Calculated properties

According to r²SCAN, La3Y4Ag [P4/mmm] (remark: metallic, and in good metals electrons carry most of the heat) has a bulk-to-shear modulus ratio of 1.43, a longitudinal sound velocity of 3.62 km/s, a transverse elastic wave velocity vt of 2.18 km/s, a mean sound speed of 2.41 km/s, a θ_Debye of 224 K and a minimum lattice contribution to the thermal conductivity of 0.43 W/(m K).
At the HSE06 level, tetragonal K₂EuTa₂O₇ [I4/mmm] shows a calculated minimum direct energy gap of 0.70 eV.